DFT results

RuGe (P63/mmc), started as NiAs type; MACE-MPA-0 (machine-learned potential) (remark: doubtful: it relaxed to a cell whose proportions differ from the given one's by over 8%); energy relative to the P213 phase 84.88 meV/atom
ruthenium monosilicide (F-43m, cubic); PET-OMat-S (machine-learned potential); energy relative to the P213 phase 922.0 meV/atom
FeSi (Pm-3m); LAK (remark: doubtful: it includes the strain energy of another functional's geometry); energy relative to the P213 phase 15.03 meV/atom
cobalt monosilicide (F-43m, cubic); SevenNet-0 (machine-learned potential); energy relative to the P213 phase 940.1 meV/atom